Relaxed structures from a DFT study of Li on Be's site next to interstitial H in BeO (P63mc)

They can include metastable forms and reference structures, such as a clean host or a free molecule. Learned potentials proposed many of the starting structures, and made any amorphous part.

A periodic cell (Be149HLiO150), relaxed in r2SCAN:
301
Lattice="13.4541 0 0 -6.727 11.6516 0 0 0 13.1118" pbc="T T T"
Be -0.002 1.557 0.004
Be 2.694 1.562 -0.001
Be 5.381 1.554 -0.001
Be 8.069 1.555 0.001
Be 10.754 1.565 0.004
Be -1.346 3.886 0.001
Be 1.344 3.886 0
Be 4.035 3.884 0.002
Be 6.726 3.883 -0.001
Be 9.416 3.886 0.002
Be -2.691 6.215 -0.001
Be -0.001 6.215 0
Be 2.688 6.214 0
Be 5.376 6.207 -0.001
Be -1.347 8.544 -0.001
Be 1.343 8.543 0.001
Be 4.032 8.544 0.004
Be 6.721 8.476 0.032
Be -5.326 10.914 0.032
Be -0.003 10.875 0.002
Be 2.676 10.876 0.004
Be 5.294 10.925 0.085
O -0.003 1.554 1.659
O 2.689 1.555 1.652
O 5.38 1.554 1.651
O 8.07 1.555 1.653
O 10.759 1.557 1.658
O -1.347 3.885 1.653
O 1.344 3.885 1.652
O 4.035 3.884 1.652
O 6.726 3.884 1.651
O 9.416 3.885 1.653
O -2.692 6.215 1.651
O -0.001 6.215 1.652
O 2.689 6.215 1.652
O 5.379 6.215 1.652
O 8.071 6.215 1.652
O -4.039 8.546 1.653
O -1.347 8.544 1.651
O 1.343 8.545 1.653
O 4.034 8.546 1.658
O 6.724 8.542 1.664
O -5.381 10.878 1.664
O -2.692 10.875 1.652
O -0.003 10.876 1.653
O 2.685 10.876 1.658
O 5.364 10.884 1.692
Be 1.345 0.784 2.197
Be 4.036 0.778 2.185
Be 6.725 0.778 2.186
Be 9.413 0.779 2.19
Be 12.103 0.792 2.209
Be -0.001 3.111 2.187
Be 2.69 3.109 2.186
Be 5.381 3.107 2.185
Be 8.07 3.108 2.186
Be 10.761 3.112 2.188
Be -1.346 5.439 2.186
Be 1.343 5.438 2.186
Be 4.034 5.437 2.186
Be 6.726 5.436 2.185
Be 9.417 5.438 2.185
Be -2.691 7.767 2.184
Be -0.002 7.767 2.186
Be 2.687 7.766 2.187
Be 5.375 7.764 2.197
Be 8.075 7.764 2.194
Be -4.032 10.097 2.194
Be -1.346 10.098 2.185
Be 1.34 10.098 2.188
Be 4.02 10.095 2.209
Be 6.724 10.099 2.209
O 1.344 0.777 3.843
O 4.036 0.778 3.834
O 6.726 0.777 3.836
O 9.416 0.778 3.839
O -0.001 3.109 3.837
O 2.69 3.108 3.835
O 5.381 3.107 3.835
O 8.071 3.107 3.836
O 10.762 3.109 3.838
O -1.346 5.438 3.836
O 1.344 5.438 3.836
O 4.034 5.437 3.835
O 6.726 5.436 3.834
O 9.418 5.438 3.835
O -2.691 7.767 3.834
O -0.001 7.768 3.836
O 2.688 7.767 3.837
O 5.38 7.768 3.843
O 8.071 7.768 3.841
O -4.037 10.099 3.841
O -1.346 10.098 3.835
O 1.343 10.098 3.838
O 6.726 10.098 3.848
O 12.107 0.78 3.85
O 4.032 10.098 3.85
Be 0 1.559 4.376
Be 2.694 1.556 4.37
Be 5.382 1.554 4.371
Be 8.07 1.554 4.373
Be 10.758 1.557 4.376
Be -1.346 3.886 4.372
Be 1.345 3.885 4.371
Be 4.036 3.884 4.369
Be 6.726 3.883 4.371
Be 9.416 3.884 4.371
Be -2.691 6.214 4.37
Be -0.001 6.214 4.371
Be 2.689 6.213 4.371
Be 5.381 6.21 4.37
Be 8.072 6.21 4.37
Be -4.034 8.543 4.37
Be -1.346 8.544 4.37
Be 1.343 8.544 4.372
Be 4.031 8.542 4.376
Be 6.726 8.544 4.382
Be -5.382 10.875 4.382
Be -2.688 10.877 4.37
Be -0.001 10.875 4.371
Be 2.685 10.877 4.376
Be 5.38 10.875 4.385
O 0 1.558 6.019
O 2.695 1.556 6.016
O 5.383 1.554 6.02
O 8.072 1.554 6.022
O 10.76 1.555 6.022
O -1.346 3.885 6.021
O 1.345 3.885 6.02
O 4.037 3.883 6.018
O 6.727 3.882 6.02
O 9.417 3.883 6.02
O -2.69 6.213 6.019
O 0 6.214 6.021
O 2.69 6.213 6.02
O 5.381 6.208 6.016
O 8.073 6.208 6.015
O -4.032 8.542 6.014
O -1.344 8.544 6.019
O 1.344 8.544 6.021
O 4.032 8.542 6.019
O 6.727 8.546 6.033
O -5.383 10.874 6.033
O -2.686 10.877 6.015
O 0.001 10.875 6.02
O 2.687 10.877 6.022
O 5.385 10.873 6.037
Be 1.348 0.787 6.548
Be 5.374 7.76 6.548
Be 8.081 7.76 6.547
Be -4.025 10.094 6.547
Be 4.039 0.778 6.555
Be 6.727 0.777 6.557
Be 9.416 0.778 6.559
Be 12.108 0.784 6.554
Be 0 3.111 6.557
Be 2.692 3.11 6.554
Be 5.382 3.107 6.556
Be 8.072 3.107 6.557
Be 10.763 3.109 6.557
Be -1.345 5.437 6.556
Be 1.345 5.438 6.556
Be 4.034 5.435 6.554
Be 6.727 5.434 6.555
Be 9.42 5.434 6.554
Be -2.688 7.766 6.555
Be 0 7.767 6.556
Be 2.688 7.766 6.557
Be -1.342 10.098 6.554
Be 1.343 10.097 6.557
Be 4.029 10.095 6.554
Be 6.729 10.096 6.585
O 1.355 0.803 8.185
O 4.04 0.778 8.206
O 6.728 0.776 8.207
O 9.417 0.777 8.21
O 12.104 0.793 8.196
O 0 3.112 8.207
O 2.693 3.114 8.202
O 5.382 3.107 8.206
O 8.073 3.106 8.207
O 10.763 3.111 8.205
O -1.344 5.437 8.206
O 1.344 5.438 8.206
O 4.031 5.431 8.202
O 6.727 5.433 8.206
O 9.424 5.43 8.202
O 5.364 7.746 8.185
O 8.091 7.746 8.184
O -2.685 7.764 8.204
O 0.001 7.766 8.206
O 2.687 7.765 8.207
O -4.008 10.092 8.184
O -1.336 10.096 8.202
O 1.342 10.096 8.205
O 4.019 10.093 8.196
O 6.733 10.094 8.263
Be 0.002 1.559 8.741
Be 2.701 1.569 8.743
Be 5.385 1.554 8.742
Be 8.072 1.554 8.743
Be 10.758 1.564 8.746
Be -1.345 3.886 8.743
Be 1.346 3.886 8.742
Be 4.036 3.884 8.741
Be 6.728 3.88 8.742
Be 9.42 3.882 8.742
Be -2.688 6.212 8.741
Be 0 6.214 8.741
Be 2.688 6.212 8.742
Be 5.373 6.197 8.743
Be 8.082 6.197 8.743
Be 6.727 8.443 8.72
Be -4.03 8.541 8.737
Be -1.342 8.543 8.741
Be 1.344 8.543 8.743
Be 4.032 8.54 8.741
Be -5.294 10.925 8.72
Be -2.672 10.874 8.743
Be 0.002 10.874 8.742
Be 2.678 10.874 8.746
Be 5.317 10.912 8.734
Li 6.77 10.073 10.132
O 6.726 8.362 10.333
O -5.224 10.967 10.334
O 0.001 1.553 10.391
O 2.712 1.587 10.391
O 5.388 1.556 10.392
O 8.07 1.555 10.393
O 10.75 1.576 10.396
O -1.345 3.886 10.394
O 1.344 3.887 10.393
O 4.036 3.884 10.392
O 6.728 3.877 10.392
O 9.42 3.881 10.393
O -2.688 6.213 10.392
O 0 6.214 10.392
O 2.687 6.213 10.393
O 5.363 6.179 10.391
O 8.091 6.179 10.391
O -4.037 8.545 10.386
O -1.343 8.542 10.392
O 1.344 8.542 10.394
O 4.037 8.543 10.391
O -2.652 10.876 10.391
O 0.004 10.874 10.393
O 2.665 10.875 10.396
O 5.269 10.94 10.368
Be 1.371 0.783 10.909
Be 4.043 0.78 10.921
Be 6.728 0.776 10.926
Be 9.414 0.779 10.925
Be 12.092 0.779 10.92
Be 0 3.105 10.925
Be 2.695 3.116 10.927
Be 5.382 3.107 10.925
Be 8.073 3.106 10.926
Be 10.761 3.113 10.928
Be -1.344 5.438 10.926
Be 1.343 5.438 10.926
Be 4.03 5.429 10.927
Be 6.727 5.429 10.921
Be 9.424 5.428 10.926
Be 5.389 7.742 10.909
Be 8.064 7.745 10.91
Be -2.694 7.77 10.922
Be -0.001 7.766 10.926
Be 2.693 7.768 10.925
Be -4.021 10.117 10.91
Be -1.335 10.097 10.926
Be 1.339 10.097 10.928
Be 4.026 10.111 10.92
H 6.522 10.217 11.79
O 1.346 0.779 12.581
O 4.036 0.778 12.578
O 6.726 0.776 12.579
O 9.415 0.778 12.582
O 12.101 0.778 12.593
O -0.002 3.106 12.58
O 2.69 3.111 12.581
O 5.38 3.108 12.578
O 8.072 3.108 12.579
O 10.762 3.112 12.582
O -1.346 5.439 12.579
O 1.343 5.438 12.579
O 4.032 5.436 12.581
O 6.726 5.437 12.578
O 9.419 5.437 12.581
O -2.695 7.77 12.577
O -0.002 7.767 12.579
O 2.691 7.769 12.58
O 5.38 7.766 12.581
O 8.066 7.768 12.581
O -4.04 10.103 12.581
O -1.344 10.097 12.581
O 1.341 10.097 12.582
O 4.031 10.104 12.593
O 6.699 10.114 12.731
Be 8.074 6.208 13.11
Be -4.039 8.546 13.109
Be -2.685 10.876 13.11

A periodic cell (Be149HLiO150, charge -2), relaxed in r2SCAN:
301
Lattice="13.4541 0 0 -6.727 11.6516 0 0 0 13.1118" pbc="T T T"
Be 5.378 1.553 0.002
Be 8.073 1.553 0.005
Be 10.763 1.552 0
Be -1.344 3.884 0.001
Be 4.033 3.883 0.002
Be 9.417 3.881 0.004
Be -2.693 6.214 0.001
Be -0.001 6.214 0.004
Be 2.692 6.213 0.002
Be 5.381 6.216 0.005
Be 8.069 6.216 0.004
Be -4.036 8.547 0.001
Be -1.347 8.546 0.004
Be 1.344 8.545 0.003
Be 4.035 8.545 0.003
Be 6.724 8.547 0
Be -0.002 10.878 0.002
Be 2.69 10.875 0.003
Be 5.381 10.875 0
O 5.377 1.544 1.649
O 10.764 1.547 1.646
O -0.001 1.553 1.648
O 2.687 1.552 1.647
O -1.34 3.886 1.646
O 1.342 3.885 1.649
O 4.025 3.886 1.649
O 6.722 3.882 1.646
O -2.687 6.217 1.648
O -4.033 8.549 1.646
O 6.721 8.55 1.646
O -5.384 10.876 1.648
O -2.692 10.873 1.649
O 5.38 10.875 1.65
O 8.072 1.545 1.653
O 9.423 3.883 1.65
O -0.001 6.216 1.654
O 2.686 6.216 1.652
O 5.373 6.219 1.653
O 8.073 6.22 1.65
O -1.345 8.545 1.654
O 1.343 8.544 1.653
O 4.032 8.546 1.653
O -0.001 10.871 1.652
O 2.689 10.872 1.653
Be 1.344 0.777 2.186
Be 4.035 0.776 2.186
Be 6.727 0.777 2.192
Be 9.414 0.778 2.193
Be 12.106 0.776 2.187
Be -0.001 3.108 2.186
Be 2.688 3.108 2.186
Be 5.375 3.105 2.176
Be 8.068 3.107 2.186
Be 10.767 3.104 2.178
Be -1.35 5.438 2.192
Be 1.344 5.438 2.19
Be 4.035 5.438 2.192
Be 6.723 5.435 2.186
Be 9.418 5.438 2.187
Be -2.693 7.765 2.192
Be -0.002 7.767 2.191
Be 2.689 7.767 2.191
Be 5.38 7.766 2.193
Be 8.071 7.774 2.178
Be -4.037 10.098 2.186
Be -1.346 10.098 2.19
Be 1.343 10.098 2.191
Be 4.034 10.097 2.19
Be 6.725 10.098 2.187
O 1.342 0.776 3.833
O 4.025 0.77 3.828
O 6.722 0.772 3.83
O 9.421 0.775 3.833
O 12.112 0.773 3.832
O 0.002 3.104 3.831
O 2.679 3.102 3.828
O 5.355 3.093 3.804
O 8.069 3.104 3.818
O 10.784 3.093 3.805
O -1.347 5.435 3.836
O 1.342 5.437 3.835
O 4.029 5.437 3.83
O 6.722 5.437 3.818
O 9.419 5.439 3.815
O -2.694 7.769 3.836
O -0.003 7.767 3.837
O 2.688 7.768 3.836
O 5.381 7.773 3.833
O 8.07 7.795 3.805
O -4.039 10.103 3.831
O -1.348 10.097 3.835
O 1.343 10.097 3.836
O 4.035 10.099 3.835
O 6.724 10.104 3.832
Be 9.432 3.873 4.348
Be 8.069 6.233 4.348
Be 5.376 1.55 4.369
Be -0.002 1.553 4.372
Be 2.689 1.553 4.372
Be 8.069 1.566 4.401
Be 10.762 1.553 4.373
Be -1.346 3.882 4.372
Be 1.343 3.883 4.373
Be 4.03 3.883 4.369
Be 6.702 3.87 4.365
Be -2.708 6.205 4.407
Be -0.007 6.211 4.378
Be 2.693 6.211 4.379
Be 5.39 6.206 4.401
Be -4.039 8.546 4.372
Be -1.352 8.541 4.378
Be 1.343 8.544 4.376
Be 4.038 8.542 4.378
Be 6.725 8.546 4.373
Be -5.384 10.875 4.372
Be -2.694 10.874 4.373
Be -0.002 10.88 4.378
Be 2.688 10.879 4.378
Be 5.38 10.875 4.374
O 6.612 3.819 5.947
O 9.522 3.831 5.93
O 8.078 6.332 5.93
O 5.36 1.517 6
O 8.071 1.53 6.011
O 10.778 1.535 6.018
O 0.002 1.552 6.02
O 2.683 1.55 6.019
O -1.321 3.881 6.015
O 1.338 3.885 6.018
O 3.993 3.885 6
O -2.684 6.219 6.026
O 0 6.216 6.022
O 2.68 6.218 6.021
O 5.36 6.226 6.011
O -1.345 8.545 6.022
O 1.342 8.543 6.022
O 4.028 8.549 6.019
O -4.028 8.568 6.015
O 6.718 8.568 6.018
O -5.383 10.879 6.02
O -2.694 10.869 6.018
O -0.003 10.865 6.021
O 2.69 10.867 6.019
O 5.38 10.875 6.021
Be 10.783 3.098 6.545
Be 8.073 7.791 6.545
Be 1.345 0.777 6.557
Be 4.035 0.769 6.558
Be 6.74 0.798 6.552
Be 9.399 0.791 6.557
Be 12.107 0.773 6.557
Be 0.002 3.111 6.557
Be 2.683 3.112 6.558
Be 5.337 3.082 6.554
Be 9.205 5.315 6.63
Be -1.374 5.442 6.555
Be 1.343 5.44 6.555
Be 4.06 5.439 6.552
Be -2.702 7.742 6.555
Be 5.384 7.746 6.557
Be -0.005 7.766 6.555
Be 2.691 7.766 6.555
Be -4.033 10.099 6.557
Be -1.346 10.096 6.555
Be 1.343 10.101 6.555
Be 4.031 10.096 6.556
Be 6.722 10.1 6.557
Be 8.082 3.304 6.651
Be 6.902 5.348 6.651
H 8.052 4.65 7.12
O 5.248 3.031 8.149
O 4.016 0.749 8.207
O 9.446 0.728 8.211
O 1.341 0.775 8.208
O 6.724 0.764 8.208
O 12.117 0.773 8.209
O 8.236 2.968 8.232
O 0.004 3.106 8.21
O 2.656 3.105 8.207
O 10.808 3.103 8.207
O -1.332 5.441 8.214
O 1.342 5.439 8.208
O 4.023 5.442 8.208
O 6.687 5.65 8.232
O -2.682 7.779 8.214
O 0 7.769 8.209
O 2.683 7.771 8.209
O 5.353 7.818 8.211
O 8.091 7.81 8.207
O -4.036 10.103 8.21
O -1.346 10.095 8.208
O 1.343 10.092 8.209
O 4.036 10.099 8.209
O 6.727 10.109 8.209
O 9.462 5.464 8.296
Be 8.098 1.527 8.744
Be 0 1.555 8.738
Be 2.691 1.555 8.734
Be 5.371 1.568 8.723
Be 10.761 1.554 8.732
Be -1.34 3.887 8.739
Be 1.342 3.884 8.74
Be 4.043 3.869 8.723
Li 6.747 3.897 8.719
Be 0 6.214 8.739
Be 2.694 6.209 8.736
Be 5.371 6.25 8.744
Be -4.032 8.549 8.739
Be -1.347 8.547 8.739
Be 1.343 8.544 8.74
Be 6.725 8.544 8.732
Be 4.03 8.555 8.74
Be -5.381 10.875 8.738
Be -2.693 10.873 8.74
Be -0.003 10.882 8.736
Be 2.696 10.865 8.74
Be 5.38 10.875 8.739
Be 9.425 3.86 8.761
Be -2.68 6.221 8.754
Be 8.055 6.234 8.761
O 8.075 1.532 10.417
O 0 1.554 10.394
O 2.689 1.554 10.392
O 5.38 1.551 10.396
O 10.765 1.551 10.396
O -1.339 3.886 10.4
O 1.343 3.887 10.397
O 4.032 3.885 10.396
O 9.43 3.881 10.425
O -2.674 6.225 10.417
O 0.003 6.217 10.397
O 2.685 6.217 10.396
O 5.363 6.229 10.417
O 8.075 6.228 10.425
O -4.032 8.55 10.4
O -1.342 8.548 10.397
O 1.343 8.544 10.396
O 4.029 8.55 10.4
O 6.725 8.549 10.396
O -5.382 10.876 10.394
O -2.69 10.873 10.397
O -0.002 10.87 10.396
O 2.691 10.867 10.4
O 5.38 10.875 10.395
O 6.728 3.885 10.55
Be 1.347 0.779 10.923
Be 4.043 0.783 10.92
Be 6.726 0.783 10.923
Be 9.413 0.776 10.929
Be 12.106 0.778 10.923
Be 0 3.11 10.925
Be 2.698 3.111 10.92
Be 5.4 3.119 10.931
Be 8.057 3.112 10.932
Be 10.761 3.108 10.931
Be -1.343 5.44 10.931
Be 1.347 5.439 10.925
Be 4.04 5.435 10.923
Be 6.722 5.423 10.932
Be 9.417 5.438 10.925
Be -2.689 7.77 10.931
Be 0 7.768 10.927
Be 2.69 7.767 10.926
Be 5.378 7.766 10.929
Be 8.071 7.767 10.931
Be -4.035 10.099 10.925
Be -1.344 10.1 10.926
Be 1.343 10.099 10.926
Be 4.033 10.097 10.929
Be 6.726 10.096 10.923
O 1.344 0.777 12.576
O 4.031 0.773 12.577
O 6.724 0.773 12.584
O 9.422 0.77 12.584
O 12.111 0.775 12.577
O 0.002 3.106 12.578
O 2.685 3.106 12.577
O 5.363 3.097 12.605
O 8.086 3.096 12.608
O 10.772 3.103 12.585
O -1.341 5.438 12.584
O 1.344 5.438 12.58
O 4.031 5.438 12.584
O 9.42 5.44 12.588
O 6.723 5.457 12.608
O -2.689 7.773 12.584
O -0.001 7.768 12.582
O 2.688 7.769 12.581
O 5.377 7.776 12.584
O 8.073 7.778 12.585
O -4.038 10.102 12.579
O -1.346 10.098 12.581
O 1.344 10.097 12.581
O 4.036 10.099 12.582
O 6.726 10.102 12.577
Be -0.001 1.554 13.11
Be 2.691 1.555 13.108
Be 1.345 3.884 13.11
Be 6.726 3.884 13.097
Be -5.383 10.876 13.11
Be -2.692 10.877 13.11

A periodic cell (Be149HLiO150, charge +1, net moment 1 μB), relaxed in HSEsol:
301
Lattice="13.3585 0 0 -6.6792 11.5688 0 0 0 13.0094" pbc="T T T"
Be -0.002 1.544 -0.001
Be 2.666 1.546 0.002
Be 8.019 1.549 0
Be 5.339 1.55 0.003
Be 4.005 3.859 0.001
Be 6.678 3.86 0.001
Be 9.351 3.859 0
Be -2.674 6.167 0.003
Be -0.001 6.166 0.001
Be 5.342 6.17 0
Be 8.013 6.17 0.001
Be -4.013 8.482 0.005
Be -1.338 8.482 0.005
Be 1.338 8.479 0.002
Be 6.677 8.483 0
Be -5.348 10.799 0.002
Be -2.676 10.799 0.005
Be -0.001 10.799 0.002
O 0 1.542 1.638
O 2.67 1.543 1.64
O 5.341 1.547 1.639
O 8.019 1.547 1.636
O 10.689 1.543 1.636
O -1.336 3.855 1.636
O 1.336 3.854 1.636
O 4.007 3.856 1.64
O 6.679 3.857 1.641
O 9.351 3.857 1.639
O -2.672 6.168 1.639
O 0 6.166 1.638
O 2.673 6.169 1.637
O 5.343 6.169 1.639
O 8.014 6.169 1.64
O -4.01 8.482 1.641
O -1.334 8.483 1.646
O 1.339 8.48 1.638
O 4.008 8.482 1.637
O 6.679 8.483 1.639
O -5.346 10.798 1.639
O -2.67 10.796 1.649
O 0.003 10.798 1.646
O 2.678 10.799 1.636
O 5.345 10.798 1.636
Be 6.681 0.784 2.144
Be 1.348 10.021 2.143
Be 1.334 0.771 2.166
Be 4.005 0.778 2.158
Be 9.357 0.776 2.156
Be 12.025 0.771 2.163
Be 0 3.084 2.165
Be 2.671 3.085 2.165
Be 5.342 3.091 2.166
Be 8.017 3.091 2.163
Be 10.688 3.086 2.164
Be -1.338 5.395 2.163
Be 1.339 5.393 2.161
Be 4.009 5.398 2.166
Be 6.679 5.4 2.167
Be 9.35 5.399 2.167
Be -2.674 7.708 2.168
Be 0.003 7.705 2.162
Be 2.676 7.708 2.163
Be 5.345 7.71 2.166
Be 8.013 7.71 2.168
Be -4.015 10.021 2.158
Be -1.335 10.021 2.158
Be 4.016 10.023 2.157
Be 6.679 10.024 2.164
O 1.337 0.769 3.809
O 4.009 0.772 3.804
O 6.682 0.784 3.788
O 9.354 0.773 3.8
O 12.024 0.77 3.806
O 0.001 3.082 3.806
O 2.674 3.081 3.807
O 5.344 3.084 3.81
O 8.016 3.086 3.807
O 10.686 3.083 3.805
O -1.338 5.393 3.802
O 1.343 5.389 3.799
O 4.009 5.396 3.807
O 6.679 5.397 3.808
O 9.35 5.397 3.807
O -2.673 7.711 3.803
O 0.012 7.701 3.8
O 2.675 7.71 3.808
O 5.345 7.71 3.807
O 8.015 7.711 3.809
O -4.01 10.024 3.8
O -1.325 10.031 3.828
O 1.354 10.023 3.79
O 4.017 10.023 3.799
O 6.681 10.023 3.805
Be 0.022 10.81 4.225
Be 0.001 1.542 4.334
Be 2.668 1.544 4.332
Be 5.342 1.549 4.326
Be 10.694 1.546 4.329
Be 8.022 1.551 4.314
Be 1.338 3.848 4.332
Be -1.336 3.851 4.332
Be 4.006 3.856 4.334
Be 6.679 3.859 4.334
Be 9.353 3.858 4.332
Be 0.004 6.145 4.311
Be -2.673 6.167 4.336
Be 2.674 6.162 4.33
Be 5.344 6.168 4.334
Be 8.015 6.168 4.335
Be -4.007 8.477 4.333
Be -1.33 8.459 4.348
Be 1.34 8.473 4.314
Be 4.014 8.479 4.33
Be 6.681 8.48 4.335
Be -5.349 10.796 4.329
Be -2.682 10.8 4.267
Be 2.698 10.803 4.296
Be 5.352 10.798 4.328
O -1.312 8.387 5.942
O -2.748 10.825 5.945
O 0.216 10.923 5.895
O 0.001 1.539 5.975
O 2.675 1.536 5.978
O 5.342 1.538 5.981
O 8.02 1.535 5.97
O 10.69 1.544 5.973
O -1.339 3.843 5.973
O 1.342 3.839 5.973
O 9.348 3.849 5.975
O 4.006 3.853 5.976
O 6.678 3.854 5.977
O 0.013 6.102 5.955
O -2.677 6.155 5.976
O 2.67 6.165 5.973
O 5.342 6.168 5.976
O 8.013 6.167 5.976
O -4.005 8.485 5.978
O 1.326 8.489 5.979
O 4.005 8.482 5.976
O 6.679 8.482 5.977
O -5.356 10.797 5.974
O 2.72 10.815 5.952
O 5.351 10.798 5.972
H -2.049 10.234 6.274
Be -0.009 7.58 6.446
Be 1.329 0.772 6.51
Be 4 0.817 6.539
Be 9.374 0.79 6.511
Be 12.028 0.773 6.506
Be -0.001 3.079 6.505
Be 2.67 3.082 6.509
Be 5.338 3.102 6.511
Be 8.014 3.111 6.514
Be 10.688 3.085 6.507
Be -1.349 5.373 6.501
Be 1.349 5.367 6.505
Be 4.009 5.396 6.506
Be 6.677 5.402 6.507
Be 9.347 5.398 6.508
Be -2.656 7.708 6.507
Be 2.683 7.691 6.507
Be 5.347 7.705 6.506
Be 8.013 7.704 6.507
Be -4.086 9.998 6.53
Be 1.529 9.994 6.51
Be 4.055 10.014 6.509
Be 6.674 10.021 6.508
Be 6.668 0.86 6.558
Li -0.364 9.449 7.026
O 1.332 0.772 8.145
O 9.345 0.77 8.141
O 12.019 0.771 8.142
O -0.003 3.085 8.142
O 2.668 3.086 8.145
O 5.339 3.088 8.146
O 8.013 3.086 8.143
O 10.684 3.085 8.143
O -1.339 5.401 8.139
O 1.331 5.402 8.141
O 4.003 5.4 8.143
O 6.676 5.399 8.144
O 9.347 5.398 8.144
O -0.018 7.736 8.116
O 2.665 7.713 8.141
O 5.339 7.713 8.143
O 8.011 7.713 8.144
O -4.015 10.029 8.147
O 1.31 10.024 8.116
O 3.999 10.026 8.139
O 6.674 10.026 8.144
O 4.003 0.777 8.152
O 6.674 0.786 8.16
O -2.679 7.716 8.153
O -1.345 10.053 8.289
Be -0.004 1.545 8.677
Be 2.661 1.547 8.685
Be 10.69 1.546 8.678
Be 5.33 1.557 8.698
Be 8.02 1.555 8.69
Be -1.337 3.856 8.675
Be 1.33 3.856 8.677
Be 4.001 3.86 8.679
Be 6.675 3.862 8.68
Be 9.352 3.86 8.678
Be -2.678 6.17 8.677
Be -0.009 6.169 8.672
Be 2.669 6.165 8.677
Be 5.341 6.17 8.676
Be 8.012 6.17 8.677
Be -4.016 8.482 8.683
Be -1.384 8.488 8.74
Be 1.337 8.467 8.689
Be 4.008 8.48 8.678
Be 6.676 8.483 8.677
Be -5.352 10.801 8.685
Be -2.677 10.802 8.708
Be 2.675 10.805 8.684
Be 5.343 10.8 8.678
Be -0.03 10.839 8.755
O -0.004 1.544 10.311
O 2.666 1.547 10.317
O 5.339 1.545 10.324
O 8.015 1.548 10.318
O 10.684 1.543 10.31
O -1.338 3.858 10.31
O 1.332 3.859 10.311
O 4.004 3.859 10.313
O 6.677 3.858 10.313
O 9.349 3.858 10.312
O -2.676 6.17 10.314
O -0.003 6.176 10.305
O 2.668 6.172 10.31
O 5.34 6.171 10.311
O 8.012 6.171 10.313
O -4.012 8.486 10.319
O -1.343 8.475 10.349
O 1.329 8.487 10.31
O 4.003 8.484 10.31
O 6.675 8.484 10.312
O -5.35 10.799 10.316
O -2.689 10.808 10.344
O 2.666 10.797 10.308
O 5.338 10.798 10.31
O 0.011 10.813 10.355
Be 1.33 0.773 10.846
Be 9.351 0.775 10.846
Be 12.021 0.772 10.843
Be -0.003 3.086 10.842
Be 2.667 3.089 10.845
Be 5.34 3.092 10.849
Be 8.014 3.093 10.847
Be 10.685 3.088 10.843
Be -1.34 5.4 10.842
Be 1.333 5.4 10.841
Be 4.005 5.4 10.844
Be 6.677 5.402 10.844
Be 9.347 5.4 10.844
Be 2.671 7.711 10.844
Be 5.342 7.712 10.843
Be 8.01 7.713 10.845
Be 4.008 10.025 10.843
Be 6.675 10.025 10.845
Be 3.998 0.777 10.859
Be 6.68 0.787 10.867
Be -2.684 7.706 10.861
Be -0.004 7.708 10.857
Be -4.018 10.028 10.857
Be -1.346 10.032 10.857
Be 1.339 10.027 10.861
O 1.333 0.772 12.482
O 4.005 0.775 12.492
O 6.679 0.778 12.495
O 9.351 0.772 12.479
O 12.021 0.772 12.478
O -0.002 3.085 12.479
O 2.67 3.087 12.481
O 5.342 3.089 12.483
O 8.014 3.088 12.481
O 10.685 3.086 12.478
O -1.337 5.4 12.479
O 1.334 5.399 12.478
O 4.006 5.4 12.48
O 6.677 5.4 12.481
O 9.349 5.399 12.481
O -2.676 7.711 12.491
O 0.001 7.711 12.487
O 2.671 7.712 12.478
O 5.341 7.713 12.479
O 8.012 7.712 12.482
O -4.012 10.026 12.491
O -1.338 10.028 12.493
O 1.338 10.025 12.49
O 4.007 10.026 12.478
O 6.677 10.026 12.48
Be 10.689 1.545 13.007
Be -1.337 3.856 13.007
Be 1.334 3.856 13.008
Be 2.671 6.169 13.007
Be 4.008 8.482 13.007
Be 2.677 10.799 13.008
Be 5.344 10.798 13.007
